{"compound": "adsorbed layer of P atoms on Ru(0001)", "system": "simulation cell of 1.02 nm² in the surface plane", "method": "optB88-vdW//rev-vdW-DF2", "average formation energy per adsorbate at a coverage of 1.0 nm⁻², relative to gas-phase PH3 and H2 [eV]": -2.18, "average formation energy per adsorbate at a coverage of 3.9 nm⁻², relative to gas-phase PH3 and H2 [eV]": -2.10, "average formation energy per adsorbate at a coverage of 5.9 nm⁻², relative to gas-phase PH3 and H2 [eV]": -1.96, "average formation energy per adsorbate at a coverage of 7.9 nm⁻², relative to gas-phase PH3 and H2 [eV]": -1.92, "average formation energy per adsorbate at a coverage of 9.8 nm⁻², relative to gas-phase PH3 and H2 [eV]": -1.76, "average formation energy per adsorbate at a coverage of 11.8 nm⁻², relative to gas-phase PH3 and H2 [eV]": -1.59}